Computed values

Q: What does optB86b-vdW give for a bilayer of H-WSeTe (Te-W-Se from the bottom) on H-WSeTe (Se-W-Te from the bottom) in AbA AbA stacking (stacking sequence read from the bottom up, capital letters denote anions) (remark: not checked against measurements; sensitive to the choice of valence shells)?
A: The ΔE_tot w.r.t. AbA BcB stacking is 73.51 meV per unit cell and the vdW gap d_vdW (atomic plane to atomic plane) is 4.183 Å.